Formula, Symmetry, Theory, Ziman resistivity ρe-ph at T = 77 K [micro-ohm cm]
Zr7Te, Fm-3m, "the Boltzmann equation for a metal (r²SCAN, scaled by Ziman's formula, with PBEsol's spin-orbit correction)", 8.69